The indium-chromium pair (In_{Si}–Cr_{i}) in Si (most stable configuration of each charge state) was studied in DD-r2SCAN, where its (0/+) CTL above the VBM equals 0.33 eV, its pressure coefficient of the (+1/0) charge transition level with respect to the valence band edge equals 2 meV/GPa and its pressure coefficient of EC − ε(+1/0) equals -19 meV/GPa. Within HISS, a near-interface Ga vacancy, Al2SiO5 on (0001) GaN (in GaN, 1.5 Å from interface 2 (GaN (000-1), N face, against Al2SiO5), 4 N neighbours) (remark: one site in one model; the defect moves or rebonds away from this site; includes a wider rearrangement of the stack; not converged with the cell's size; the same calculation in HSE06 missed its lab check) is found to have an E(+4/+3) − EV, with EV of GaN of 0.97 eV and an E(+3/+2) − EV, with EV of GaN of 1.64 eV. Within DFT-r2SCAN, an In atom (bonded to 6 O; 3.58 Å from the defect) at an O vacancy with one H 3.0 Å away (charge -1; as H on metal; the missing O was bonded to 1 In, 1 Ga and 1 Zn; the metals nearest to the vacant site are Zn at 1.6 Å, In at 2.0 Å, Ga at 2.5 Å, Zn at 3.1 Å and Zn at 3.5 Å) in amorphous InGaZnO4 (cooled at 270 K/ps) (remark: not checked against measurements; a learned potential made the glass; it may ionize in a larger cell; metals trap two of the electrons, and in HSE06 such forms are almost never as stable as charge +1; includes a lasting rearrangement of the glass; without the cell's charged background, about 0.2 eV higher per unit of positive charge; with the core hole its sign may differ) is found to have an initial-state ΔBE(In 1s) vs. the In mean in the defect-free film of 0.35 eV and an initial-state chemical shift of the In 1s XPS binding energy from the same atom's defect-free value of 0.32 eV. An F atom (bonded to C; one of 3 alike) of intact adsorbed CF3 on Ru(0001) with 1 ML of H in fcc sites (0.99 nm⁻² coverage) was studied in r2SCAN on r2SCAN+rVV10 geometries (remark: at best metastable, as a reacted form is lower), where its initial-state Bader charge of F (no core hole) equals -0.68 e, its F Bader charge (core-hole state, incl. hole charge) equals 0.03 e and its screening electrons gained by the adsorbate with the core hole (Bader count, which overstates charge transfer) equals 0.43. The aluminum-fluorine pair (Al_{Si}–F_{i}) in 4H-SiC (at the h site of Si, total magnetic moment 1 μ_B for q = -1 and 0 μ_B for q = -2) was studied in DD-r2SCAN + one-dimensional multiphonon theory with HSE06 coupling (remark: one charge is never the lowest (negative U); the pair isn't bound at some charges; such values missed their lab check badly, and real capture can be far faster), where its direct multiphonon electron capture cross-section at room temperature, charge state -1 equals 6.9e-20 cm². The reaction Si2Cl6 → SiCl3* + SiCl3* (dissociative adsorption; SiCl3 = trichlorosilyl) on uncovered Ge(100)-p(2×2) with buckled surface dimers (periodic surface cell, 1.28 nm²) was studied in r2SCAN+rVV10, where its change in zero-point energy from the separated reactants to the product equals 0.03 eV. A Zn atom (bonded to 6 O; to 5 O without the defect; 3.45 Å from the defect) at interstitial H (charge -1; as a hydroxyl; nearest metals Ga at 2.3 Å, Zn at 2.5 Å, Zn at 3.0 Å, In at 3.2 Å and Zn at 3.4 Å) in amorphous indium gallium zinc oxide with an atomic ratio of In:Ga:Zn = 1:3:2 was studied in DFT-r2SCAN (remark: not checked against measurements; a learned potential made the glass; metals trap two of the electrons, and in HSE06 such forms are almost never as stable as charge +1; without the cell's charged background, about 0.2 eV higher per unit of positive charge; with the core hole its sign may differ), where its initial-state ΔBE(Zn 1s) vs. the Zn mean in the defect-free film equals -0.01 eV and its initial-state chemical shift of the Zn 1s XPS binding energy from the same atom's defect-free value equals 0.05 eV. The band of the Si-O stretch of OH bonded to Si (mixed with the motion of the slab's own bonds; bend of OH bonded to Si; the higher in wavenumber of 2 such; 6 modes per cell) at the reacting site after the step O-SiMe3* + BCl3 → O-BCl2* + SiMe3Cl (earlier: SiMe3(NMe2) binds at O-H and loses NMe2 as HNMe2) on OH-terminated α-cristobalite SiO2(101) with 4.9 single Si-OH groups per nm² (supercell cross-section 1.6 nm²) was studied in r2SCAN+rVV10 (remark: the product may have lower forms), where its mean bond distance of the stretching bonds equals 1.623 Å, its Cartesian IFC between the bonded atoms in the bond direction equals 27.6 eV/Å² and its contribution of the assigned motion to the band equals 64 %. the elementary step *Al(CH3)3 + *NiCl2 → *Al(CH3)3Cl + *NiCl on the Ni(111) surface was studied in r2SCAN+rVV10//rev-vdW-DF2 (remark: the same calculation in rev-vdW-DF2 missed its lab check; only an estimate, as no saddle converged), where its activation energy Ea (reference: reactants adsorbed separately) equals 0.44 eV. Within HSE06 on r2SCAN geometries, a Ga atom (bonded to 4 O; 3.40 Å from the defect) at an O vacancy holding one H (charge -1; as H on metal; the missing O was bonded to 1 In and 2 Ga; nearest metals Ga at 1.6 Å, In at 1.7 Å, Ga at 2.2 Å, Ga at 3.3 Å and In at 3.4 Å) in amorphous In-Ga oxide (In:Ga = 1:5) (remark: such values missed their lab check; a learned potential made the glass; metals trap two of the electrons, and in HSE06 such forms are almost never as stable as charge +1; includes a lasting rearrangement of the glass) is found to have a ⁷¹Ga NMR quadrupolar coupling parameter C_Q of 13.9 MHz. N at a vacancy trap on the O sublattice of RuO2 (ruthenium oxide) (P42/mnm) was studied in DFT-r2SCAN (remark: not checked against measurements; run without spin, though r2SCAN would give the crystal moments), where its log₁₀ cv for 50% N trapping at 100 °C (cv in vacancies per host atom) equals -73.1, its log₁₀ cv for 50% N trapping at 400 °C (cv in vacancies per host atom) equals -40.3 and its log₁₀ cv for 50% N trapping at 800 °C (cv in vacancies per host atom) equals -25.2. Molybdenum diffusion by exchange with a vacancy in V2AlC (vanadium aluminum carbide) (P63/mmc) (substitutional on the Al site, paired with V_Al) was studied in DFT-r2SCAN (remark: not checked against measurements; activation energies built on it missed their lab check), where its barrier to migration parallel to the (001) plane equals 1.34 eV and its peak energy of the highest impurity–vacancy exchange step, measured from the most strongly bound impurity–vacancy pair equals 1.34 eV.